Simulation summary

Calculations on Mo on Al's site in α-AlF3 in R-3c with DD-RSH-CAM yield a nearest-neighbour Mo–F distance, charge state -3 of 2.07 Å and a Mo dopant offset from the lattice site at q = -3 of 0.21 Å.